rev-vdW-DF2 gives the reaction BC* → B* + C* on Si-terminated tetragonal WSi2(112) (remark: the surface itself rearranges) a B-C bond length in the transition state (breaking bond) of 2.35 angstrom, a rigid-slab imaginary frequency at the first-order saddle point, given as a positive number of 175 1/cm, a q_Bader(ads) at the TS of -2.87 e and an E_ZPE(TS) − E_ZPE(IS) of -0.05 eV.

rev-vdW-DF2 predicts that an ordered monolayer of the thiol C7H8S (R-SH → RS* + ½ H2, R = benzyl) on bare Ru(0001) (4.54 molecules per nm², 2 per cell) has an avg. no. of bonds to substrate of 3 per molecule and a mean d(S_mol–Ru_surf) of 2.45 angstrom.

r²SCAN on r²SCAN+rVV10 geometries gives an O atom (bonded to H and O, and to Si of the surface; donating an H bond to O) of intact adsorbed H2O2 on dried amorphous SiO2, with strained, exposed Si and 1.4 free OH per nm² (coverage 0.69 per nm²) (remark: one small patch, and a learned potential made the glass; the surface is metastable, as it has a lower form) a Bader charge on O in the ground state of -0.89 e.

HSE06-D3(BJ)//r²SCAN+rVV10 predicts that the reaction F* + H* → HF(g) (recombinative desorption) at the two atoms of one dimer (Si-F and Ge-H) on otherwise clean Si(001)-2×1 (simulation cell of area 2.36 nm²) (remark: its k-points omit Γ, so the gap may be too wide) has an energy of the slab's lowest unoccupied state relative to the vacuum level after reaction and removal of any gas-phase product of -4.53 eV.

r²SCAN-D4//ωB97X-D3(BJ) predicts that gaseous Ir(acac)(CO) (name: (acetylacetonato)(carbonyl)iridium) (remark: not checked against measurements; an electronic state is unsure) has a vertical electron detachment energy of the anion of 2.26 eV.

r²SCAN+rVV10 gives the reaction O-H* + (O)2Hf(NMe2)2* → (O)3Hf(NMe2)* + HNMe2 (later ligand exchange; following O-H* + Hf(NMe2)4 → O-Hf(NMe2)3* + HNMe2 and then O-H* + O-Hf(NMe2)3* → (O)2Hf(NMe2)2* + HNMe2; the grafted Hf is bonded to three O of the surface) on hydroxylated monoclinic HfO2(001), with 7.6 bridging OH per nm² (1.06 nm² cell) a zero-point energy correction to the activation energy of -0.13 eV.

ωB97M-V//ωB97X-D3(BJ) gives the gas-phase dissociation BMe2(NHtBu)⁺ → BMe(NHtBu) + CH3⁺ (remark: not checked against measurements) a ΔE of dissociation at 0 K of 5.53 eV.

r²SCAN on HSE06 geometries predicts that N on O's site next to a vacancy of O in InGaZnO4 in P2/m (Ga and Zn ordered in rows, charge 0, spin 1/2, on the O site with 2 Ga and 2 Zn at a mean 1.99 Å and the O site with 2 Ga and 2 Zn at a mean 2.03 Å, about C1 symmetry, nucleus: Zn with 4 O at 1.96 to 2.17 Å, 3.32 Å from the atom with the most spin) (remark: this charge is never the stable one; the isotropic part lacks core polarization) has an a_iso(⁶⁷Zn) of 89.2 MHz and a ⁶⁷Zn anisotropic hyperfine constant b (A∥ = a + 2b) of 4.36 MHz.

CCSD(T)//ωB97X-D3(BJ) gives gaseous MoOBr2 (name: dibromooxomolybdenum) (remark: not checked against measurements) a vertical ionisation energy (VIE) of 9.08 eV, an ionization energy (adiabatic) of 8.95 eV, a vertical electron affinity of 2.11 eV, an EA_ad of 2.24 eV and a vertical electron detachment energy of the anion of 2.26 eV.

r²SCAN+rVV10 predicts that pyridine adsorbed on bare α-MoO3(010) (molecular adsorption, coverage 0.77 nm⁻²) has a closest-contact distance between adsorbate H and surface O atoms not bonded to each other of 2.56 angstrom.

ωB97M-V//r²SCAN+rVV10 predicts that the reaction Ge-H* + Hf(NMe2)4 → Ge-Hf(NMe2)3* + HNMe2 (ligand exchange on a hydrogen-ended surface) on H-covered Ge(100)-(2×1) at 1 ML (one H per dimer atom) (surface supercell of 1.28 nm²) (remark: not checked against measurements) has a precursor-state adsorption energy before reaction (negative = bound) of -0.80 eV, an energy change on going from the separated reactants to the separated products of -0.55 eV, a reaction energy from separated reactants to adsorbed products, before desorption of -0.97 eV and a product desorption energy of 0.42 eV.

r²SCAN with semicore states gives a Zn atom (bonded to 4 O at 1.91 to 1.96 Å) in a-InGaZnO (In:Ga:Zn = 2:2:1) (defect-free, melt-quenched sample 6) (remark: such values missed their lab check; a learned potential made the glass; the sign means little, as η is near 1) a zinc-67 quadrupolar coupling C_Q of 6.1 MHz.

RPBE//rev-vdW-DF2 gives star-C4 adsorbed on Rh(111) (star-C4: three bare carbon atoms around a fourth) (remark: the same calculation in rev-vdW-DF2 missed its lab check) a ΔEf [CH₄(g)/H₂(g) reference] of 8.49 eV.

RPBE//PBE0-D3(BJ) predicts that the gas-phase reaction Al(iPr-amd)(CH3)2 → Al(CH3)2 + iPr-amd (iPr-amd: N,N'-diisopropylacetamidinate) (remark: not checked against measurements) has a molar reaction enthalpy at 298 K of 420.8 kJ mol⁻¹.

r²SCAN predicts that one nitrogen atom introduced into the amorphous WSi₂ structure (in one cell, at the highest saddle of the easiest endless path, with nearby atoms Si 1.75, Si 1.77, W 1.98 Å away) (remark: a learned potential made the glass) has a QTAIM charge on N of -1.96 e, an approx. partial volume V_N of 6.7 Å3 and a largest single-atom displacement in the host matrix (species: Si) of 0.61 angstrom.

rev-vdW-DF2 predicts that an ordered monolayer of the thiol C6H6S (R-SH → RS* + ½ H2, R = phenyl) on clean Mo(110) (4.77 molecules per square nanometre, with 2 in the computational cell) (remark: this kind of calculation missed its lab check; such changes were mostly too negative) has a change in work function after coating (Δφ) of -1.74 eV.

LC-ωPBE-D3(BJ)/SMD//B3LYP-D4 gives the aqueous cleavage of the Si-Cl bond of Si(OSiH3)3-Cl (a cluster model of SiO2 with leftover Cl) by water (helped by HF) (3 extra explicit H2O, [etchant] = 1 M, associative pathway) (remark: this method missed its lab check; the change with temperature is unreliable) a log10 of the reaction rate per bond in 1/s from the Eyring equation at 80 °C with 1 M etchant of 2.1.

RPBE//r²SCAN+rVV10 gives the reaction CH3* + H* → CH2* + H2(g) (elimination from an adsorbed fragment; the group's H leaves with the other site's H, and its C atom bonds to that site) at an atom of a step's edge and a top atom bonded to it (C-CH3 and Si-H) on otherwise hydrogen-terminated 4H-SiC(0001) surface with steps one bilayer high (surface supercell of 2.62 nm²) (remark: not checked against measurements) a reaction energy with products at infinite separation of 2.00 eV, a ΔEr to the adsorbed product state, prior to desorption of 2.04 eV and a product desorption energy of -0.04 eV.

r²SCAN-D4//ωB97X-D3(BJ) gives gaseous POBr2 (name: dibromooxophosphorus) (remark: not checked against measurements) a vertical ionisation energy (VIE) of 9.67 eV, an ionization energy (adiabatic) of 8.72 eV, a vertical electron affinity of 2.66 eV, an EA_ad of 3.60 eV and a vertical electron detachment energy of the anion of 4.11 eV.

r²SCAN-D4/SMD//B3LYP-D4 gives the Si(NH₂)₃(NHSiF₃) + H₂O reaction yielding SiF₃(NH₂) + Si(OH)(NH₂)₃ in water (1 molar in pure water, molecules treated as undissociated, explicit solvent omitted) (remark: checked against only a few measurements) a G(products) − G(reactants) at 25 °C of -40.6 kJ mol⁻¹.

HISS gives substitutional Mn on the Ga site in β-gallium(III) oxide (Ga site with 6 O ligands, mean bond length 2.00 Å, net spin moment 3 μB when the charge is +1 and 4 μB when it is 0) (remark: the host also self-traps holes; such barriers missed their lab check, and real ones can be far lower) a classical barrier to hole trapping by the defect in charge state 0, from configuration-coordinate curves of 0.21 eV and a hole capture barrier from Marcus theory (initial charge state 0) of 0.14 eV.

ωB97M-V//ωB97X-D3(BJ) predicts that the gas-phase ion-pair formation e⁻ + SnCl2(OMe2) → SnCl(OMe2)⁺ + Cl⁻ + e⁻ (remark: not checked against measurements) has a thermochemical threshold Eth(0 K) of 6.59 eV.

PBE0-D3(BJ)//ωB97X-D3(BJ) gives the exchange reaction B(CH₃)₃(g) + AlH₃(g) → BH(CH₃)₂(g) + AlH₂(CH₃)(g) (remark: not checked against measurements) a ΔH of reaction at 298 K of 8.4 kJ mol⁻¹.

r²SCAN+rVV10//rev-vdW-DF2 predicts that the reaction CNH2* → CNH* + H* on Al-terminated RuAl(100) (remark: the same calculation in rev-vdW-DF2 missed its lab check) has an activation energy from the adsorbed reactant of 1.02 eV.

PBE0-D3(BJ)//ωB97X-D3(BJ) gives gaseous IrOF3⁻ (quartet, anion of: trifluorooxoiridium) (remark: a ground state's spin is unsure) an E_elec(S = 1/2) − E_elec(S = 3/2) of 0.05 eV.

harmonic transition-state theory on r²SCAN+rVV10//rev-vdW-DF2 predicts that the reaction Ir(MeCp)(cod)* → Ir(cyclo[CCH2CH2CHCHCH2CH2CH])(MeCp)* + H* on Ir(111) precovered with 1.2 (MeCp) per nm² (1.61 nm² cell, cod: 1,5-cyclooctadiene) (remark: the same calculation in rev-vdW-DF2 missed its lab check on clean surfaces' barriers; the barrier may be too high, as the path starts above the reactants' lowest state; any barrier to entering the layer is left out; may be too fast, as any rise to the separated fragments isn't counted) has a log₁₀ of the reaction probability per gas-surface collision at 300 °C, without blocking by the layer of 0.0.

optB88-vdW//rev-vdW-DF2 gives the reaction CHCCHCHCC* → CHCCH* + CHCC* on Si-terminated PtSi(011) (axes b < a < c) (remark: not checked against measurements) a ΔEr (each adsorbed species calculated separately) of 0.89 eV.

DD-PBE0 on HSE06 geometries predicts that an O monovacancy paired with substitutional N on the O site in monoclinic zirconium dioxide in P2₁/c, monoclinic (charge 0, spin 1/2, on the O site with 4 Zr at a mean 2.21 Å and the O site with 3 Zr at a mean 2.09 Å, about C1 symmetry, nucleus: Zr with 6 O at 2.08 to 2.28 Å and 1 N at 2.21 Å, 6.23 Å from the atom with the most spin) has a net spin within the atom's Voronoi cell of 0.009 electrons.

r²SCAN+rVV10 gives the reaction 1/2 H2(g) → H(surface) on initially unpassivated nickel (110) surface with hydrogen adsorbed to an areal density of 8.8 atoms/nm² (cell area 0.68 nm²) (remark: this method missed its lab check; its electronic state is in doubt) a mean energy of reaction for building up this coverage from zero of -0.51 eV and an interval-averaged reaction energy (coverage from 5.9/nm² to the current coverage) of -0.49 eV.

r²SCAN gives rocksalt Al₀.₇₅Sc₀.₂₅N co-doped with 8.33% Zn on the cation sublattice and 8.33% O on the anion sublattice (no applied stress, one SQS realization with cell contents Al₃₂Sc₁₂Zn₄N₄₄O₄) (remark: the same calculation in HSE06 missed its lab check) a calculated energy gap (counting any defect levels) of 2.29 eV.

r²SCAN+rVV10 gives the antipolar Pbca polymorph of HfO₂ containing 3.12% yttrium in its cation sublattice and 1.56% fluorine in its anion sublattice (no applied stress, one SQS realization with cell contents Hf₃₁YO₆₃F) (remark: not checked against measurements) an E − E_Pca2_1 of -18.2 meV per formula unit.

B3LYP-D4/C-PCM gives the third transition state in the aqueous cleavage of the In-As bond of In(OH)2(H2O)-AsH2 (a cluster model of InAs) by HF (3 further explicit waters, etchant at 1 mol/L, a path on which the metal first binds the new group; at this point: In-As breaks) a length of the In–As bond to the leaving group of 3.670 angstrom and an imaginary frequency (absolute value) of 49 1/cm.